First-principles data

DFT-PBEsol gives substitutional Zn on the Ga site (site 1 of 2) in Ga₄O₇Sr in C2/c, #15 (1 in 8) a total magnetization of the cell of 1 Bohr magnetons and a maximum local spin moment of 0.314 Bohr magnetons.

PET-OMat-S (machine-learned potential) gives the C₂Ta₃(112̄0) surface in R3̄m, #166 (6.2 Å film) a surface energy of 3.21 J/m².

rVV10 predicts that Co₉Fe₂Mn in P4/mmm, #123 (remark: doubtful: it includes the strain energy of another functional's geometry) has a formation energy from the elements of 0.06 eV atom⁻¹.

DFT-HSE06 predicts that Al substituting for Cd (site 2 of 3) in Cd3ZnSe2Te2 in Pm (1 in 12) has a calculated largest energy gap near the Fermi level of 1.183 eV and a calculated HOMO-LUMO gap of 0.000 eV.